Ta5Nb [P2/m], +1.5% biaxial strain in the (001) plane by r2SCAN -> atomic volume 18.3 Å^3/atom
CdZnS₂ [P3m1] by PBEsol+D3 -> elastic Debye temperature θD 269.8 K
cubic perovskite SrWO₃, fixed BaWO₃ cell by r2SCAN -> min. optical phonon freq. at Γ (imag. as negative) 86.64 cm^-1
La₂FeCoO₆ [C2/c] by PBEsol -> mean density of states in a window of roughly ±0.4 eV centred on EF 0.506 states/eV per atom, spin polarisation near the Fermi level -55.41 %, largest atomic spin magnetic moment 3.001 μB, E − E(P1̄ ordering) 13.13 meV per atom